Computed values

Calculations on molybdenum ditelluride (MoTe2) in P-6m2, no. 187 with HISS yield a me* of 0.50 m_e.
With HLE17, we obtain for SrCaAg2O4 in P-1 a me* of 0.47 m_e.
With HISS, we obtain for Sr2RaS3 in P-3m1, no. 164 a me* of 0.43 m_e.
With rev-vdW-DF2, we obtain for Ca4N2BrI in R-3m, no. 166 (remark: doubtful) a me* of 0.67 m_e.
With HSE06 hybrid DFT, we obtain for Ba8As4SeS in F-43m, no. 216 a me* of 0.40 m_e.
Calculations on Cd3SnSe4 in I-42m with DFT (PBEsol) yield a me* of 0.30 m_e.
With HSE06 hybrid DFT, we obtain for Rb2PdH4 in P42/mnm a me* of 0.93 m_e.
With r2SCAN meta-GGA, we obtain for GaAlBaB2O7 in R3, no. 146 a me* of 0.56 m_e.
With DFT (PBEsol), we obtain for strontium metasilicate (SrSiO3) in R-3m, no. 166 a me* of 0.44 m_e.
With PBEsol+D3(BJ), we obtain for Sn3S4Se2 in C2/m, no. 12 (remark: doubtful) a me* of 0.36 m_e.
Calculations on CdCs2GeS4 in I-4, no. 82 with DFT (PBEsol) yield a me* of 0.41 m_e.
With HSE06 hybrid DFT, we obtain for Al2SiO5 in Cmcm, no. 63 a me* of 0.40 m_e.
Calculations on a 2D form of phosphonium bromide (PH4Br) in P4/nmm, no. 129 (3-layer slab) with PBEsol+D3(BJ) (remark: doubtful) yield a me* of 0.55 m_e.
Calculations on Cu2YLaS2Te2 in Pc, no. 7 with r²SCAN+SOC yield a me* of 0.40 m_e.
With PBEsol+D3(BJ), we obtain for MgKRbH4 in I4mm, no. 107 a me* of 0.45 m_e.
Calculations on ZrSnO3 in R-3, no. 148 with HSE06 hybrid DFT (remark: doubtful) yield a me* of 0.89 m_e.